First-principles data

Formula, Symmetry, System, Theory, Remark, Result
ZrSe₂ (zirconium diselenide), "R3̄m, rhombohedral", "2D sheet, 3-layer-thick film", r2SCAN+D3(BJ), -, harmonic mean of the directional hole effective masses 0.203 m0
BaZn₂Al₄Ga, "Immm, orthorhombic", -, PET-MAD-S 1.6 (machine-learned potential), -, volume 19.9 Å3/atom
Hf₃Cu₄Si₂, "P6̄2m, hexagonal", -, r²SCAN, -, calculated bandgap 0.00 eV
MnFe₅Ni₄, "P4mm, tetragonal", "(110) surface, t_film = 3.4 Å", HSE06, "doubtful: the run may have ended in a false, metastable or unconverged electronic or spin state", mean density of states in a window of roughly ±0.2 eV centred on EF 0.275 states/eV per atom; spin polarization around the Fermi energy -4.30 %
Ca₆SeTe₅, "C2/m, monoclinic", -, PET-MAD-S 1.6+D3(BJ) (machine-learned potential), -, volume 30.8 Å3/atom
BeHg₃Te₄, "I4̄2m, tetragonal", -, PBEsol, -, enthalpy of formation -0.16 eV/atom
Ba₂Sr₂SnS₅, "Cm, monoclinic", -, LDA, -, optical transition energy (median) 4.384 eV
CaP₄, "P2₁/c, monoclinic", "(010) surface, t_film = 10.3 Å", HISS, -, calculated direct band gap 1.767 eV
Nb2WCN2, P-6m2, "neutral Nb vacancy, 24-atom cell", LDA, -, mean density of states in a window of roughly ±0.4 eV centred on EF 0.250 states/eV per atom
rhombohedral barium bismuthate, -, "Sr_Bi (site 2 of 2), site fraction 1/8", HSE06, doubtful: it includes the strain energy of another functional's geometry, ΔE_sub -2.92 eV
SrLa₂SnO₆, "P2₁/c, monoclinic", -, MACE-MPA-0 (machine-learned potential), -, bulk modulus B0 79 GPa
Mn₂Fe₂Co₃, "Imm2, orthorhombic", -, r²SCAN, -, mean density of states in a window of roughly ±0.2 eV centred on EF 0.906 states/eV per atom; spin polarization around the Fermi energy -9.58 %; maximum site-projected spin moment 2.837 μ_B
NbAu₄, -, "thin (0001)-oriented layer, roughly 12 Å in thickness, a {111} face of the cubic parent, outermost gold substituted with nickel", PBEsol, doubtful, total magnetic moment per atom 0.23 μB per atom
Co₂NiRu₅Ge₂Si₆, "P1, triclinic", -, PBEsol, -, mean interatomic distance between ruthenium and its 13 nearest neighbouring atoms 2.663 Å
Li₂CuAs, "P3̄m1, trigonal", -, OFR2, -, mean density of states in a window of roughly ±0.4 eV centred on EF 0.076 states/eV per atom
Mg4GaSn5, P4/mmm, "(101) surface, 9.9 Å film", r²SCAN, -, vacuum work function 3.80 eV